1. Er3Cu4Si4 (space group Immm): r2SCAN electronic density of states at the Fermi level N(EF) 0.20 per eV per atom
2. Mo2Rh9Zn (space group P4/mmm): r2SCAN formation energy -0.24 eV per atom